{"compound": "Al2N3Sc", "space_group": "Imm2", "method": "DFT (PBEsol)", "m_h* (harmonic average over directions) [mₑ]": 2.161, "Hill shear modulus [GPa]": 72.70, "Young's modulus (Voigt–Reuss–Hill average) [GPa]": 192.1, "Poisson's ratio (Voigt–Reuss–Hill average)": 0.321, "longitudinal sound velocity v_l (polycrystalline) [km s⁻¹]": 9.081}
{"compound": "Hf2TaN2", "space_group": "R-3m", "method": "DFT (PBEsol)", "electron-phonon resistivity at 300 K [micro-ohm cm]": 34.0}
{"compound": "In4Al3As2Sb5", "space_group": "R3m", "system": "+1% uniaxial strain along [0001]", "method": "r2SCAN meta-GGA", "lowest optical phonon frequency at Γ (imaginary shown as negative) [cm⁻¹]": 24.22}
{"compound": "ordered Cd0.2Zn0.8Se0.2Te0.8", "space_group": "R3m", "system": "biaxially strained by +2.4% in the (10-10) plane, cell otherwise fixed", "method": "HSE06 hybrid DFT", "calculated E_g [eV]": 1.08}
{"compound": "InMnPd2", "space_group": "Fm-3m", "system": "(001) biaxial strain, ε = +1.5%", "method": "MACE-MPA-0 (machine-learned potential)", "lowest optical phonon frequency at Γ (imaginary shown as negative) [cm⁻¹]": 109.5}
{"compound": "SrMgTe2", "space_group": "R-3m", "method": "DFT-LDA", "elastic-constant Debye temperature T_D [K]": 240.6}
{"compound": "In3N2", "space_group": "R-3m", "method": "vdW-DF3-opt1", "formation enthalpy [eV atom⁻¹]": 0.14}
{"compound": "AgBiCu", "space_group": "F-43m", "method": "r2SCAN meta-GGA", "cell volume per atom [A^3/atom]": 21.0}
{"compound": "Cu3Au-type GeMn3", "system": "+2.4% strain along [001], no Poisson relaxation", "method": "HSE06 hybrid DFT", "calculated E_g [eV]": 0.00, "measured": "unstrained GeMn3 (phase not stated): band gap 0 eV (a metal, no gap)"}
{"compound": "CoNbNi3Rh", "space_group": "R3m", "method": "r2SCAN meta-GGA", "remark": "not the ground state", "ρ [g/cm3]": 9.821, "average nearest-neighbor distance ⟨d_NN⟩ [angstrom]": 2.452, "unit cell dimension a [angstrom]": 4.688, "unit-cell parameter c [angstrom]": 11.48, "average bond length from Ni to its 6 closest atoms [angstrom]": 2.344, "average bond length from Co to its 6 closest atoms [angstrom]": 2.344}
{"compound": "GeSi2C3", "space_group": "Cm", "system": "+2% biaxial strain in the (001) plane", "method": "vdW-DF2", "cell volume per atom [A^3/atom]": 12.4}
{"compound": "PSi", "space_group": "P-3m1", "system": "(0001) biaxial strain, ε = +0.5%", "method": "r2SCAN+D3(BJ)", "strain component in the direction normal to (0001) [%]": -0.446}
{"compound": "Cu5Ni", "space_group": "P4/mmm", "method": "HSE06 hybrid DFT", "lowest optical phonon frequency at Γ (imaginary shown as negative) [cm⁻¹]": 87.50}
{"compound": "C", "space_group": "Fd-3m", "system": "(110) biaxial strain, ε = +1.5%", "method": "GFN1-xTB (tight binding)", "calculated E_g [eV]": 5.60, "measured": "unstrained C (diamond, Fd-3m): band gap 5.48 eV (298 K)"}
{"compound": "AsB5P3Sb", "space_group": "R3m", "method": "DFT (PBEsol)", "lowest optical phonon frequency at Γ (imaginary shown as negative) [cm⁻¹]": 89.91}
{"compound": "ordered SnS0.8Se0.2", "space_group": "R-3m", "method": "DFT (PBEsol)", "bulk modulus B_0 [GPa]": 60}
{"compound": "ordered In0.5Ga0.5P0.5As0.5", "space_group": "P3m1", "method": "r2SCAN meta-GGA", "formation enthalpy [eV atom⁻¹]": -0.39}
{"compound": "CHfN2Ta2", "space_group": "Immm", "method": "DFT (PBEsol)", "electron-phonon interaction constant lambda": 1.037, "electron mean free path at 300 K [nm]": 3.369}
{"compound": "ordered PtSSe0.5Te0.5", "space_group": "Pm", "method": "DFT-LDA", "remark": "doubtful: it includes the strain energy of another functional's geometry", "formation enthalpy [eV atom⁻¹]": -0.44}
{"compound": "Ag2MgS4Si", "space_group": "I-42m", "method": "PET-OMAD-S (machine-learned potential)", "Hill shear modulus [GPa]": 18.00, "Young's modulus (Voigt–Reuss–Hill average) [GPa]": 49.40, "elastic modulus C11 [GPa]": 80.57, "elastic modulus C12 [GPa]": 56.18, "elastic modulus C13 [GPa]": 56.67, "elastic modulus C33 [GPa]": 79.35}
{"compound": "BInIrNi2", "space_group": "P4/mmm", "method": "DFT (PBEsol)", "electron-phonon resistivity at 300 K [micro-ohm cm]": 43.8}
{"compound": "Cs2AgAuTe2", "space_group": "Amm2", "method": "MACE-MPA-0 (machine-learned potential)", "cell volume per atom [A^3/atom]": 38.6}
{"compound": "ordered W0.5Mo0.5Ru", "space_group": "Pmmm", "system": "lattice fixed to that of WMoPt2", "method": "HSEsol", "density of electronic states g(E) within roughly 0.2 eV on either side of the Fermi level [states/eV per atom]": 0.806, "mean Fermi speed [10⁵ m/s]": 6.634}
{"compound": "HfLiNO", "space_group": "Pmmn", "method": "r2SCAN meta-GGA", "calculated minimum direct energy gap [eV]": 2.397}
{"compound": "Ba3MgO4", "space_group": "Pm-3m", "method": "DFT-LDA", "calculated E_g [eV]": 0.45}
{"compound": "ordered Hg0.5Zn0.5Se0.5Te0.5", "space_group": "R3m", "method": "B3LYP+SOC", "calculated minimum direct energy gap [eV]": 0.423}
{"compound": "AlMg2Pd", "space_group": "P63/mmc", "method": "DFT (PBEsol)", "cell volume per atom [A^3/atom]": 17.8}
{"compound": "Cl3InTl", "space_group": "R3", "system": "(0001) biaxial strain, ε = +0.75%", "method": "DD-r2SCANH", "calculated minimum direct energy gap [eV]": 4.026}
{"compound": "Mg2CuGaSe4", "space_group": "I-42m", "method": "r2SCAN meta-GGA", "cell volume per atom [A^3/atom]": 24.0}
{"compound": "SrCaZnTeO6", "space_group": "Cm", "method": "HSE06 hybrid DFT", "calculated minimum direct energy gap [eV]": 3.857, "Hill shear modulus [GPa]": 50.46, "Young's modulus (Voigt–Reuss–Hill average) [GPa]": 135.0, "Poisson's ratio (Voigt–Reuss–Hill average)": 0.338, "longitudinal sound velocity v_l (polycrystalline) [km s⁻¹]": 6.039, "polycrystalline transverse sound velocity [km s⁻¹]": 2.988}
{"compound": "AgAsCl6Cs", "space_group": "C2", "system": "under uniaxial strain of +1% in the [001] direction", "method": "HSE06 hybrid DFT", "remark": "doubtful: the average over energy may be far from the value at the Fermi level itself, and can even change the other way", "density of electronic states g(E) within roughly 0.2 eV on either side of the Fermi level [states/eV per atom]": 0.493}
{"compound": "Cs2FeCdC6N6", "space_group": "Fm-3m", "system": "at 8 GPa", "method": "LAK", "calculated minimum direct energy gap [eV]": 5.093}